Calculated properties

Q: What does LAK on r²SCAN geometries give for an O atom (bonded to 2 In and 1 Ga; to 2 In and 2 Ga without the defect; 3.15 Å from the defect) at interstitial H (charge +1; as a hydroxyl; nearest metals Zn at 2.5 Å, Ga at 2.5 Å, Zn at 2.5 Å, Ga at 2.7 Å and Zn at 3.0 Å) in low-density a-InGaZnO4 (ρ = 5.53 g/cm³) (remark: such values missed their lab check; a learned potential made the glass)?
A: The ¹⁷O quadrupole coupling constant (C_Q) is 3.53 MHz.